First-principles data

With r2SCAN+rVV10, we obtain for HgTlAsS3 (Cmce) an effective hole mass parallel to a of 0.93 m₀, a m_h* along c of 1.9 m₀ and a m*_h,b of 2.6 m₀.
With r2SCAN meta-GGA, we obtain for ordered RhSb0.5As0.5 (Pmn21) an interband part of Im ε(ω) at a photon energy of 3 eV of 14 and an interband part of Im ε(ω) at a photon energy of 5 eV of 14.
With r2SCAN+U, we obtain for Co4Sr6O13 (C2/m) a d_NN(Co–O) of 1.85 Å and a d_NN(Sr–O) of 2.43 Å.
With r2SCAN meta-GGA, we obtain for AgPd3S4 (P42/m) a d_NN(Pd–S) of 2.33 Å and a d_NN(Ag–S) of 2.53 Å.